crystal; case; functional; remark; result
AlH(CH3) adsorbed on Al-terminated RuAl(100) precovered with 2.5 ethylcyclopentadienyl (EtCp) per nm²; periodic surface cell of 1.61 square nanometres; optB88-vdW//rev-vdW-DF2; "the same calculation in rev-vdW-DF2 missed its lab check on clean surfaces; the layer rearranges into a higher form than its reference, and a lower one may exist; the search may have missed a lower arrangement of the layer"; formation energy (against Al(s) and CH4(g)) 0.23 eV
hydroxylated monoclinic ZrO2(-111) surface (4.5 bridging OH/nm²); Si atom (bonded to 2 H and 2 N, and to O of the surface) of intact adsorbed SiH2(NHtBu)2, at a coverage of 0.75/nm²; r²SCAN ΔSCF on r²SCAN+rVV10 geometries; "not checked against measurements; a bond of the surface opens"; "core-level Si 2p3/2 binding-energy shift (relative to Si bonded to 2 H and 2 N in gaseous SiH2(NHtBu)2) -0.38 eV; initial-state part of the Si 2p3/2 shift (relative to Si bonded to 2 H and 2 N in gaseous SiH2(NHtBu)2) 1.16 eV; final-state (screening) part of the Si 2p3/2 shift (relative to Si bonded to 2 H and 2 N in gaseous SiH2(NHtBu)2) -1.54 eV"